Crystal; experiment; Theory; Theoretical E_gap [eV]
B3 aluminum arsenide; band gap = 2.23 eV; r²SCAN; 1.82